HSE06 gives C_i near the nitrided SiO2/4H-SiC(11-20) interface (5.3 Å into the amorphous SiO2 from interface 2, bonded to 1 O + 1 Si at charge +2, bonded to 1 O + 2 Si at charge -1) (remark: one site in one model; one charge is only metastable; includes a wider rearrangement of the stack; this method missed its lab check) a transition level above valence band of 4H-SiC (+1/0) of -0.12 eV, a transition level below conduction band of 4H-SiC (+1/0) of 3.25 eV, a transition level above valence band of amorphous SiO2 (+1/0) of 2.45 eV, a transition level below conduction band of amorphous SiO2 (+1/0) of 5.02 eV, a transition level above valence band of 4H-SiC (0/-1) of 3.43 eV and a transition level below conduction band of 4H-SiC (0/-1) of -0.29 eV.